β-Si$_{3}$N$_{4}$(0001) terminated with 6.0 OH nm⁻² and 6.0 NH nm⁻², ordered monolayer of the aminosilane C16H37NSi (O-H* + R-SiMe2(NMe2) → O-SiMe2R* + HNMe2, R = dodecyl), 1-molecule cell, 2 molecules/nm² by rev-vdW-DF2 (remark: this kind of calculation missed its lab check) → monolayer thickness (from the uncoated surface's top atom to the molecules', not counting H) 7.9 Å
single Br-for-Al substitution 4.1 Å under the mixed Al–Co termination of CoAl(110) by rev-vdW-DF2 → height of Br above the clean surface's top atoms -4.00 Å, displacement of Br from the lattice site 0.12 Å, distance from Br to the nearest Co 2.37 Å, distance from Br to the nearest Al 2.88 Å, Bader charge of Br -0.41 e, largest displacement of a host atom 0.13 Å
T-phase (P42/nmc) HfO$_{2}$ (112) film with 8 layers of metal ions and vacuum on both sides, planes indexed using lattice constants 3.6, 3.6, 5.2 Å, after adsorption of 1 HCl on each face of the 36 Å² cell by r2SCAN+rVV10 (remark: not checked against measurements; it may have no barrier to the lower form; only metastable) → effective coordination number in cation layer 1 (counted from the surface, mean of both faces) 5.6, effective coordination number in cation layer 2 (counted from the surface, mean of both faces) 6.1, effective coordination number in cation layer 3 (counted from the surface, mean of both faces) 7.1, effective coordination number in cation layer 4 (counted from the surface, mean of both faces) 6.5
CuAu-I ordered InGaAs2 in P-4m2, Pt on Ga's site, net spin 1 μB at charge 0 and 0 μB at charge -1 by DFT-r2SCAN (remark: one charge would lose its carrier to a band; such values missed their lab check) → emission width at 0 K (hole capture at charge -1) 0.09 eV
planar-constrained hexagonal h-Al$_{0.75}$Sc$_{0.25}$N doped with Ti on 18.8% of cation sites and charge-balanced by 6.25% cation vacancies, stress-free, Al$_{24}$Sc$_{12}$Ti$_{9}$N$_{48}$ SQS supercell, one configuration by HSE06 on r2SCAN+rVV10 geometries (remark: this method missed its lab check) → calculated band gap (counting any defect levels) 2.24 eV
clean Cu(111) surface, bis(ethylcyclopentadienyl)ruthenium adsorbed on a full inhibitor layer of benzotriazole (bound by benzotriazole → C6H4N3* + ½ H2; 4.7 per nm²), 1.48 nm² periodic slab, gas held at 10 Pa by transition-state theory on r2SCAN+rVV10 (remark: not checked against measurements; with estimated vibrations) → log10 of the equilibrium fractional coverage by the intact molecule, ignoring reactions (250 °C) -9.3
non-crystalline SiO$_{2}$ with 4.1 surface OH groups per square nanometer, trichloro(cyclopentadienyl)hafnium adsorbed on a full inhibitor layer of (dimethylamino)trimethylsilane (bound by SiMe3(NMe2) + H* → SiC3H9* + C2H7N; 2.8 per nm²), simulation cell cross-section 1.45 nm² by rev-vdW-DF2//r2SCAN+rVV10 (remark: not checked against measurements; one patch of a glass that a learned potential made; the slab has a lower form) → molecular adsorption energy (negative if bound) -0.49 eV
amorphous 3:1:1 indium-gallium-zinc oxide, O atom (bonded to 2 In and 2 Ga; 3.95 Å from the defect) at interstitial H (charge +1; as a hydroxyl; nearest metals Ga at 2.5 Å, Zn at 2.6 Å, In at 2.7 Å, In at 2.9 Å and In at 3.1 Å) by DFT-r2SCAN (remark: such values missed their lab check; a learned potential made the glass) → quadrupole coupling C_Q of ¹⁷O 4.13 MHz, field-gradient asymmetry η 0.18
Al in Fm-3m, free-standing 0.69 nm thick (111) film, 3 atomic layers, 300 K, current along [10-1] by DFT-r2SCAN (remark: not checked against measurements) → ballistic conductance per width 10.7 G₀/nm, ballistic conductance per cross-sectional area 1.20 ×10¹⁵ S/m², ratio to the bulk's ballistic conductance per area 0.871, ratio to the bulk's conductivity (at the same constant relaxation time) 0.721
bare NiAl(110), O atom (bonded to C; one of 4 alike) of intact adsorbed W(CO)6, coverage 1.08 per nm² by r2SCAN+rVV10 (remark: at best metastable, as a reacted form is lower) → bond length O-C 1.15 Å, height above the adsorbate-free surface's top heavy atom 3.3 Å
single Y atom on freestanding graphene with an alternating N/O-substituted divacancy of 4 rim atoms by RPBE on r2SCAN+rVV10 geometries (remark: the same calculation in r2SCAN+rVV10 missed its lab check) → binding energy (at its deepest site, against the free atom, positive if bound) 5.40 eV, energy relative to the free atom (at the transition state for passing through) -3.37 eV, energy relative to an adatom on the pristine sheet (at its deepest site) -4.45 eV, energy relative to an adatom on the pristine sheet (at the transition state for passing through) -2.42 eV
amorphous InGaZnO4 with 6.9 OH per nm², HfCl4 adsorbed on a full inhibitor layer of (dimethylamino)trimethylsilane (bound by SiMe3(NMe2) + H* → SiC3H9* + C2H7N; 3.4 per nm²), less one molecule per cell,, 1.16 nm² cell by HSE06-D3(BJ)//r2SCAN+rVV10 (remark: not checked against measurements; it binds more strongly between the inhibitors; one patch of a glass that a learned potential made; the slab has a lower form) → molecular adsorption energy (negative if bound) -0.65 eV
an O vacancy in amorphous In-Ga-Zn oxide (In:Ga:Zn = 2:1:1) by DFT-HSE06 (remark: a learned potential made the glass; not checked against measurements; the RPA puts such levels lower in energy) → standard deviation over samples of the transition level (+2/0, between each charge's most stable site) 0.14 eV
amorphous 5:1:3 indium-gallium-zinc oxide, O atom (bonded to 2 In and 2 Zn; 3.86 Å from the defect) at interstitial H (charge -1; as H on metal; nearest metals Zn at 1.7 Å, Ga at 1.7 Å, Zn at 2.8 Å, Zn at 2.9 Å and Ga at 3.1 Å) by LAK on r2SCAN geometries (remark: such values missed their lab check; a learned potential made the glass; usually not the lowest form at this charge; includes a lasting rearrangement of the glass) → quadrupole coupling C_Q of ¹⁷O 2.45 MHz
single P atom adsorbed on a suspended 2H-MoSe$_{2}$ monolayer by DFT-HSE06 (remark: the same atoms are lower as another defect; such values missed their lab check) → transition level above valence band (+1/0) 0.39 eV, transition level below conduction band (+1/0) 1.59 eV, transition level relative to the vacuum level (+1/0) -5.33 eV, transition level above valence band (0/-1) 1.72 eV, transition level below conduction band (0/-1) 0.26 eV, transition level relative to the vacuum level (0/-1) -4.00 eV
fluorinated hexagonal wurtzite (P6_3mc) ZnO(10$\bar{1}$0) with 11.9 F/nm², reaction Zn(OCH3)* + F* → Zn vacancy + ZnF(OCH3)(g) at a top Zn atom (originally bonded to 4 F and 1 O), 1.34 nm^2 surface supercell by HSE06-D3(BJ)//r2SCAN+rVV10 (remark: not checked against measurements; the surface is metastable, as it has a lower form) → desorption energy of the etch product 3.02 eV
amorphous In-Zn oxide (In:Zn = 1:1), In atom (with a share of the trapped electrons; neighbours O at 2.16, 2.17 and 2.17 Å; nearest metal In at 2.93 Å; 3.91 Å from the defect) at interstitial H (charge -1; as a hydroxyl; nearest metals Zn at 2.5 Å, Zn at 2.5 Å, Zn at 2.6 Å, In at 2.6 Å and In at 2.6 Å) by DFT-r2SCAN (remark: a learned potential made the glass; metals trap two of the electrons, and in HSE06 such forms are almost never as stable as charge +1) → gain of s electrons in the atom's sphere (relative to the same atom without the defect) 0.22
adsorbed CH$_{3}$CHCHC on Si-terminated Mo$_{3}$Si(110) by r2SCAN+rVV10//rev-vdW-DF2 (remark: the same calculation in rev-vdW-DF2 missed its lab check) → formation energy (against CH4(g) and H2(g)) 3.97 eV
gaseous Mo(OMe)4, name: tetramethoxomolybdenum by r2SCAN-D4//ωB97X-D3(BJ) (remark: a ground state's spin is unsure) → electronic energy of the triplet relative to the singlet -0.03 eV
the gas-phase dissociative ionization e⁻ + SiF2(OiPr) → SiF(OiPr) + F⁺ + 2 e⁻ by CCSD(T)//ωB97X-D3(BJ) (remark: not checked against measurements) → thermochemical threshold energy at 0 K 21.82 eV
CCHCO* → CHC* + CO* on Mo(110) by optB88-vdW//rev-vdW-DF2 (remark: the same calculation in rev-vdW-DF2 missed its lab check) → activation barrier from the adsorbed reactant 0.77 eV
Hf(OtBu)4 adsorbed on Ru(0001), with a full layer of H in fcc hollows, coverage 0.63 per nm², intact by rev-vdW-DF2 (remark: not checked against measurements) → adsorption energy (negative if bound) -0.85 eV
wurtzite GaN with Y on 16.7% of the cation sites, (0001) film at 0% biaxial strain, one quasi-random Ga40Y8N48 cell, single domain by DFT-r2SCAN (remark: not checked against measurements) → elastic constant C11 286 GPa, elastic constant C12 130 GPa, elastic constant C13 111 GPa, elastic constant C33 281 GPa, elastic constant C44 77 GPa
gas-phase reaction WCl5 + HF → WFCl4 + HCl by transition-state theory on r2SCAN-D4//PBE0-D3(BJ) (remark: not checked against measurements; spin-orbit coupling is treated only roughly; the barrier from the reactants' complex may be much higher) → log10 of the rate per molecule in s⁻¹ under 100 Pa of the co-reactant (200 °C) 2.7, log10 of the rate per molecule in s⁻¹ under 100 Pa of the co-reactant (300 °C) 2.8, log10 of the rate per molecule in s⁻¹ under 100 Pa of the co-reactant (400 °C) 2.9
otherwise clean Si(001)-(2×1) surface, reaction BCl* → B* + Cl* (decomposition of an adsorbed fragment; the group's Cl moves to a surface Si atom that is bonded to its site) bridging neighbouring atoms of two dimers in one row (Si and Si), periodic surface cell, 2.36 nm² by transition-state theory on RPBE//r2SCAN+rVV10 (remark: r2SCAN+rVV10 missed its lab check on barriers; a state with two lone dangling bonds may have a lower, spin-polarized form; the surface rearranged as it relaxed) → log10 of the rate constant of crossing the barrier in s⁻¹ (400 °C) 4.9, log10 of the rate constant of crossing the barrier in s⁻¹ (600 °C) 6.8, log10 of the rate constant of crossing the barrier in s⁻¹ (800 °C) 7.9, log10 of the rate constant of crossing the barrier in s⁻¹ (1000 °C) 8.7
hexagonal La2O3 in P-3m1, Ga migration by the interstitial mechanism, path: the lowest for long-range travel within one plane, charge +1 by DFT-r2SCAN (remark: not checked against measurements) → migration barrier 1.68 eV
PbTaS$_{2}$ in P6$_{3}$/mmc, crystal structure from r2SCAN by r2SCAN + SOC + Boltzmann transport with a constant mean free path (remark: not checked against measurements) → transverse orbital magnetoresistance Δρ/ρ (averaged over three axes, with field times mean free path at 100 T nm) 2.8 %, transverse orbital magnetoresistance Δρ/ρ (averaged over three axes, with field times mean free path at 1000 T nm) 47 %, longitudinal orbital magnetoresistance Δρ/ρ (averaged over three axes, with field times mean free path at 100 T nm) 0.10 %, longitudinal orbital magnetoresistance Δρ/ρ (averaged over three axes, with field times mean free path at 1000 T nm) 0.90 %
reaction GeHBr$_{2}$(g) + e⁻ → GeHBr⁺(g) + Br(g) + 2e⁻ by PBE0-D3(BJ)//ωB97X-D3(BJ) (remark: not checked against measurements) → thermochemical threshold energy at 0 K 11.26 eV
O vacancy near the amorphous ZrO$_{2}$/amorphous Al$_{2}$O$_{3}$ interface, 4.1 Å from interface 2 in a-ZrO$_{2}$, coordinated by 3 Zr by HISS (remark: one site in one model; a metastable level in HSE06; the glass itself may hold the carrier; not converged with the cell's size; the same calculation in HSE06 missed its lab check) → transition level above valence band of amorphous ZrO2 (+1/0) 4.97 eV
amorphous Al2O3 between Mo(110) electrodes with 6.2 more O per nm², mean line of the regular O atoms 3 to 5.5 Å from the metal in the amorphous Al2O3 in a stack by r2SCAN ΔSCF (remark: one small model of the interface; the stack has a lower, rebuilt form; the oxide's binding energies are probably too high) → core-level O 1s binding energy (from the Fermi level, calibrated to one measured line) 531.95 eV
AlN in F$\bar{4}$3m, vacancy on the N sublattice at the (111) intrinsic SF, net charge +1 e by r2SCAN (VASP) (remark: not checked against measurements; uncertain by about 0.02 eV from the potential step across the fault) → segregation energy (on the site nearest the fault plane, negative if bound, from the side of the polar fault on which the guest's energy is lower) 0.332 eV, segregation energy (on the lowest site near the fault, negative if bound, from the side of the polar fault on which the guest's energy is lower) 0.007 eV
clean Co(0001) surface, reaction [C2H3O2]* + MoCl5 → Cl* + [C2H3O2]MoCl4* at a full inhibitor layer of acetic acid (bound by AcOH → C2H3O2* + ½ H2; 6.8 per nm²), simulation cell cross-section 1.47 nm² by rev-vdW-DF2//r2SCAN+rVV10 (remark: not checked against measurements; a chelated product may be lower; a product has no bond to the surface, and might desorb) → reaction energy (from the separated reactants to the adsorbed products) -1.74 eV